| crystal | system | method | remark | activation barrier (from the adsorbed state) [eV] | transition-state energy (relative to the separated reactants) [eV] | reverse barrier (from the adsorbed products) [eV] | overall barrier (largest rise from any state to a later one, desorption included) [eV] |
|---|---|---|---|---|---|---|---|
| alpha-cristobalite SiO2 (101) surface, single silanol coverage 4.9 /nm² | reaction O-Fe(C5H5)* + NH3 → O-Fe(NH2)* + CpH (co-reactant's ligand exchange; following O-H* + FeCp2 → O-Fe(C5H5)* + CpH; the grafted Fe is bonded to one O and one OH of the surface), 1.63 nm² cell | r²SCAN+rVV10 | this method missed its lab check on barriers; a lower path may exist | 1.52 | 0.56 | 0.99 | 1.69 |